compound & system & functional & remark & Fermi level position above the Si0.5Ge0.5 VBM where the stable charge state changes between +2 and 0 [eV] \\
\hline
a Ge dangling bond (backed by two Si and one Ge) with added F near the interface of SiO2 on relaxed Si0.5Ge0.5(001) & 0.5 Å into the Si0.5Ge0.5 from interface 2 & HSE06 hybrid DFT & one site in one model; one charge is only metastable; a lower structure may be missing; this method missed its lab check & -1.28 \\